First-principles data

When rhombohedral Ca3Al2S6 [#146] is calculated with HSE06, the computed direct band gap is 3.310 eV. We ran HSE12s+SOC on BaPtZnIn [R3m] (+0.75% uniaxial strain along [0001]) and found that its volume is 27.1 A^3/atom. We ran GGA-PBEsol on YAuS2 [R-3m] and found that its volume is 26.0 A^3/atom. When orthorhombic ordered Al1.5Ga0.5SbBi [#42] (-3% axial strain in the [010] direction) is calculated with PBEsol+D3(BJ), the strain energy is 6.480 meV atom⁻¹ and the uniaxial stress (+ tensile, − compressive) is -2.338 GPa.